Compound; Method; Valence offset (film less substrate) [eV]; Conduction offset (film less substrate) [eV]
RbBr(100) with a RbF(100) overlayer; r2SCAN+rVV10 with HSE06 band edges; -1.16; 1.22
Cmc21 Rb2S3(100) on I-42d CuAlTe2(110); r2SCAN+rVV10 with HSE06 band edges; -1.19; -0.903
SnS2(0001) with a Zn2V2O7(021) overlayer; r2SCAN+rVV10 with HSE06 band edges; -1.41; -0.243
P4/nmm LaOF(001) on Im-3 IrP3(100); r2SCAN+rVV10 with HSE06 band edges; -2.40; 3.30
ThCl4(101) with a Hf2N2S(01-11) overlayer; r2SCAN+rVV10 with HSE06 band edges; 2.59; -0.736
Ba3MgNb2O9(11-20) with a Ca2Ta2O7(110) overlayer; r2SCAN+rVV10 with HSE06 band edges; 1.31; 0.761
CaPtF6(01-12) with a SnSb2Te4(0001) overlayer; r2SCAN+rVV10 with HSE06 band edges; 4.10; -0.330
MgWO4(110) with a BaTe(100) overlayer; r2SCAN+rVV10 with HSE06 band edges; 3.60; 0.827